DFT results

An O atom (bonded to 1 Ga and 2 Zn; 3.51 Å from the defect) at an O vacancy (charge +2; the missing O was bonded to 2 In and 1 Zn; nearest metals Zn at 2.8 Å, In at 2.9 Å, Zn at 3.2 Å, In at 3.3 Å and Ga at 3.6 Å) in reduced-density amorphous InGaZnO₄ (ρ = 5.53 g cm⁻³) was studied in r²SCAN (remark: not checked against measurements; a learned potential made the glass; without the cell's charged background, about 0.2 eV higher per unit of positive charge; with the core hole its sign may differ), where its initial-state O 1s binding-energy shift (relative to its element's mean in the defect-free film) equals -0.56 eV and its initial-state O 1s binding-energy shift (relative to the same atom without the defect) equals 0.04 eV.